Computed values

Q: What does RPBE//rev-vdW-DF2 give for the reaction AlH3(N(CH3)3)* → AlH3* + N(CH3)3* on Al-terminated γ-TiAl(110) (remark: this method puts whole depositions too far uphill)?
A: The reaction energy with each species adsorbed separately is 0.23 eV.

Q: What does r2SCAN-D4//rev-vdW-DF2 give for solid Al(thf)Cl3 (molecular crystal, space group P21, hypothetical packing copied from the Ga analogue) (remark: the same calculation in rev-vdW-DF2 missed its lab check on differences between like compounds)?
A: The sublimation energy excluding zero-point and thermal contributions is 96.3 kJ mol⁻¹, the sublimation enthalpy ΔH<sub>sub</sub> at 298 K is 91.7 kJ mol⁻¹ and the static sublimation energy (D4 dispersion term only) is 41.1 kJ mol⁻¹.

Q: What does HSE06 give for F on O's site in amorphous In-Ga-Zn oxide (In:Ga:Zn = 10:1:1) (at an O site originally bonded to Ga at 1.84 Å, In at 2.04 Å, In at 2.14 Å) (remark: a learned potential made the glass; not checked against measurements; one site in one model; includes a lasting rearrangement of the glass)?
A: The (+/-) thermodynamic transition level below the conduction band edge is -0.78 eV.

Q: What does rev-vdW-DF2 on r2SCAN+rVV10 geometries give for one HF molecule in fluorosilicate glass (SiOF) with 7% F (modelled as Si36F8O68) (at one cell's bottleneck, in a ring of 8 Si and 8 O atoms, centred 2.23 Å from the nearest atom of the undisturbed glass, closest contact H to O 1.76 Å) (remark: not checked against measurements; the glass is a bond-switching model)?
A: The E<sub>a</sub> for permeation (highest transition state on the easiest route through the glass vs. the free gas) is -0.01 eV and the percolation barrier for diffusion through the glass, measured from the deepest site is 0.36 eV.

Q: What does rev-vdW-DF2 on r2SCAN+rVV10 geometries give for one He atom in hydrogenated amorphous carbon (a-C:H, 36 at.% H, C<sub>96</sub>H<sub>54</sub> cell) (remark: not checked against measurements; the glass is a bond-switching model)?
A: The activation energy for permeation, from the gas phase to the top of the easiest path through the glass (median of 5 cells) is 0.51 eV and the median migration energy E<sub>m</sub> of 5 model cells (deepest site to the peak of the lowest-barrier path across the glass) is 0.55 eV.

Task: estimate the transition-state theory on PBE0-D3(BJ) result for the gas-phase reaction Zr(OiPr)4 → Zr(OH)(OiPr)3 + propene (remark: not checked against measurements).
Answer: log10 of the HPL rate constant k∞ in s⁻¹ at 200 °C -15.8, log10 of the HPL rate constant k∞ in s⁻¹ at 300 °C -10.7 and log10 of the HPL rate constant k∞ in s⁻¹ at 400 °C -7.0

Task: estimate the transition-state theory on optB88-vdW//r2SCAN+rVV10 result for the reaction O-H* + Ru(tmm)(CO)3 → O-Ru(CO)3(tmm·H)* (Ru(tmm)(CO)3 = tricarbonyl(trimethylenemethane)ruthenium) at a full inhibitor layer of butylphosphonic acid (bound by BuPO3H2 + OH* → PC4H10O3* + H2O; 3.4 per nm²), less one molecule per cell, on amorphous SiO2 with 4.1 OH per nm² (1.45 nm² cell, gas at 10 Pa) (remark: not checked against measurements; one patch of a glass that a learned potential made; the product can fall back, so it assumes a further step that takes 1 s; the slab has a lower form; with estimated vibrations).
Answer: log10 of the site-normalized net reaction rate in s⁻¹ at 150 °C, with competing channels neglected -13.2, log10 of the site-normalized net reaction rate in s⁻¹ at 250 °C, with competing channels neglected -13.4 and log10 of the site-normalized net reaction rate in s⁻¹ at 350 °C, with competing channels neglected -13.6

Task: estimate the RPBE//r2SCAN+rVV10 result for the reaction H(g) → H(surface) on bixbyite In<sub>2</sub>O<sub>3</sub>(111) slab with 2.3 H adatoms per nm² on its originally bare surface (1.78 nm² slab cell) (remark: not checked against measurements; electrons probably enter the slab's conduction band, so it's sensitive to the cell and method).
Answer: mean energy of reaction for building up this coverage from zero -2.77 eV

Task: estimate the ωB97M-V//ωB97X-D3(BJ) result for the reaction WFCl<sub>4</sub>⁺(g) → WFCl<sub>3</sub>⁺(g) + Cl(g) (remark: not checked against measurements).
Answer: energy change on dissociation at 0 K 2.44 eV

Task: estimate the HSE06 ΔSCF on r2SCAN geometries result for an O atom (of a hydroxyl; neighbours In at 2.10 Å (which has 6 O), In at 2.13 Å (5 O); H at 0.977 Å; 0.98 Å from the defect) at an O vacancy holding two H (charge +2; as one H on metal and a hydroxyl; the missing O was bonded to 3 Zn; nearest metals Zn at 1.8 Å, Zn at 2.2 Å, Zn at 2.5 Å, Zn at 3.2 Å and In at 3.7 Å) in amorphous InGaZnO<sub>4</sub> generated with a cooling rate of 270 K/ps (remark: a learned potential made the glass; without the cell's charged background, about 0.2 eV higher per unit of positive charge).
Answer: O 1s core-level shift (CLS) from the mean O binding energy in the pristine film 1.56 eV

Task: estimate the PBE0-D3(BJ)//ωB97X-D3(BJ) result for the gas-phase dissociative ionization e⁻ + ScCl2(NEtMe) → ScCl2⁺ + NEtMe + 2 e⁻ (remark: not checked against measurements).
Answer: 0 K thermochemical limit for the reaction 10.86 eV

Task: estimate the ωB97M-V//ωB97X-D3(BJ) result for the reaction HfF<sub>2</sub>Cl<sub>2</sub>(g) → HfFCl<sub>2</sub>(g) + F(g) (remark: not checked against measurements).
Answer: bond dissociation energy D_0 6.88 eV

Task: estimate the ωB97X-D3(BJ) result for gaseous WF5(NHMe)⁻ (doublet, anion of: pentafluoro(methylamido)tungsten).
Answer: charge on the W atom from Hirshfeld population analysis (HPA) 0.65 e, minimum Hirshfeld charge on a single F atom -0.35 e, most positive fluorine Hirshfeld atomic charge -0.26 e, Hirshfeld charge on the methylamido ligand -0.19 e, Hirshfeld spin population on the W atom 0.79 and lowest Hirshfeld spin population (N<sub>α</sub> − N<sub>β</sub>) on one F atom 0.00

Task: estimate the transition-state theory on RPBE//r2SCAN+rVV10 result for the reaction SiH2CH3* + H* → SiH2* + CH4(g) (elimination from an adsorbed fragment; the group's CH3 leaves with the other site's H) at neighbouring atoms of two dimers in one row (Ge-SiH2CH3 and Ge-H) on otherwise H-saturated Si(001)(2×1) (in-plane supercell area 2.36 nm²) (remark: not checked against measurements).
Answer: log k (base 10, s⁻¹), 400 °C -6.3, log k (base 10, s⁻¹), 600 °C -1.9, log k (base 10, s⁻¹), 800 °C 0.8 and log k (base 10, s⁻¹), 1000 °C 2.7

Task: estimate the HSE06 result for Al replacing Mo (Al<sub>Mo</sub>) in 3R-MoS<sub>2</sub>.
Answer: distance between Al and its nearest neighbor S in the 0 charge state 2.39 Å, off-center distance of the Al dopant, charge state 0 0.01 Å, distance between Al and its nearest neighbor S in the -1 charge state 2.38 Å, off-center distance of the Al dopant, charge state -1 0.01 Å, distance between Al and its nearest neighbor S in the -2 charge state 2.35 Å and off-center distance of the Al dopant, charge state -2 0.02 Å

Q: What does B3LYP-D4/C-PCM with no outer waters give for the monocation [VO(C<sub>2</sub>HO<sub>4</sub>)(OH)(H<sub>2</sub>O)<sub>2</sub>]⁺ in water solution (distorted octahedral, singlet, ligand bound by 2 carboxyl O, protonated at carboxyl O; ligand, in any protonation state: oxalate)?
A: The shortest vanadium–carboxyl oxygen bond length is 1.924 Å, the maximum bond length d(V–O) to the ligand's carboxyl oxygen is 2.126 Å, the V–O distance (terminal oxo) is 1.561 Å, the r(V-OH) is 1.749 Å, the d<sub>min</sub>(V–OH2) is 2.012 Å and the max. vanadium–water bond length r(V–O<sub>w</sub>) is 2.284 Å.

Task: estimate the HSE06 on r2SCAN+rVV10 geometries result for a substrate-free Hf<sub>0.5</sub>Zr<sub>0.5</sub>O<sub>2</sub> film with a thickness of 8 cation layers, cut parallel to the (101) plane of the polar Pca21 crystal (polar axis: c, ordering: alternate Hf/Zr planes, positive face: F⁻ added, negative face: O → F, count on each face: 2 per 37 Å² cell) (remark: not checked against measurements; it may have no barrier to the lower form; only metastable; the k-mesh can miss a band edge).
Answer: electron affinity E<sub>vac</sub> − E<sub>C</sub> (bulk E<sub>C</sub>, surface with positive bound polarization charge) 1.15 eV and E<sub>ea</sub> relative to the bulk conduction-band edge (negatively polarised face) 2.36 eV

Q: What does ωB97X-D3(BJ) give for the gas-phase oxidative addition CoCl2 + HCl → CoHCl3 (remark: spin-contaminated; a species has a lower, rearranged form)?
A: The Hirshfeld charge on Co in the product is 0.24 e.

Task: estimate the r2SCAN+rVV10 result for vacancy-compensated Zn-doped wurtzite AlN (Zn on 12.5% of cation sites, vacancies on 4.17% of N sites) (zero stress, one Al<sub>42</sub>Zn<sub>6</sub>N<sub>46</sub> SQS supercell, coherent switching path through the planar layered-hexagonal structure).
Answer: ½ΔP on switching, c-axis component 123.6 μC/cm², average anion displacement relative to the cations 1.155 Å and mean effective charge of an anion over its switching displacement -2.97 e

Q: What does HSE06-D3//r2SCAN+rVV10 give for adsorbed HF on fluorinated bixbyite-phase Y<sub>2</sub>O<sub>3</sub>(111) with an F density of 9.3 nm⁻² (associative (non-dissociative) adsorption at 0.52 nm⁻²) (remark: not checked against measurements; one of several forms of this termination; at best metastable, as a reacted form is lower in r2SCAN+rVV10)?
A: The adsorption energy (negative if bound) is -0.79 eV.

Task: estimate the r2SCAN+rVV10 result for a free-standing (-101) slab of monoclinic (P21/c) ZrO<sub>2</sub> with 8 cation layers (with 3 adsorbed NH<sub>3</sub> per face in a 35 Å² surface unit cell) (remark: not checked against measurements; the lowest empty level may be a vacuum state; some molecules are loosely bound and turn easily; sensitive to the arrangement of H; the k-mesh can miss a band edge).
Answer: electron affinity E<sub>ea</sub> of the termination with the higher vacuum energy 1.06 eV, electron affinity (EA) on the lower-vacuum-level side 0.58 eV and calculated band gap E<sub>g</sub> (counting any surface states) 3.66 eV

Q: What does r2SCAN ΔSCF on r2SCAN+rVV10 geometries give for a C atom (bonded to 3 H and C; one of 4 alike) of gaseous bis(acetylacetonato)palladium (Pd(acac)2) (isolated molecular species) (remark: its lab check passed, but lacked some of these elements)?
A: The C 1s binding energy (referenced to the vacuum level, calibrated to one measured line) is 290.56 eV, the C 1s XPS peak shift in binding energy, referenced to C with 4 bonded H neighbours in CH<sub>4</sub> vapour is -0.28 eV, the C 1s CLS in the initial-state approximation, relative to C bonded to 4 H in an isolated CH<sub>4</sub> molecule is 0.64 eV and the final-state effect on the C 1s core-electron binding energy shift from C bonded to 4 H in gaseous CH<sub>4</sub> is -0.92 eV.

Q: What does scalar-relativistic r2SCAN give for the fluorine–tin neutral-atom pair in isolation (minimum-energy electronic state among those found)?
A: The highest occupied one-electron energy level at an internuclear separation of 0.5 Å is -4.44 eV, the highest occupied one-electron energy level at an internuclear separation of 0.6 Å is -2.94 eV, the highest occupied one-electron energy level at an internuclear separation of 0.7 Å is -3.35 eV, the highest occupied one-electron energy level at an internuclear separation of 0.8 Å is -3.40 eV, the highest occupied one-electron energy level at an internuclear separation of 0.9 Å is -3.51 eV and the highest occupied one-electron energy level at an internuclear separation of 1 Å is -3.98 eV.

Task: estimate the ωB97X-D3(BJ) result for the transition state of the gas-phase silylation Sc(MeCp)3 + SiH4 → Sc(MeCp)2(SiH3) + MeCpH (singlet path; MeCpH: 1-methylcyclopentadiene).
Answer: unsigned imaginary frequency ν<sub>i</sub> 1184 cm⁻¹, additional inter-reactant Sc–H bond distance 1.96 Å, Mayer bond order (MBO) of the additional Sc–H bond linking the reactants 0.19 and net charge of the first reactant fragment from Hirshfeld population analysis 0.12 e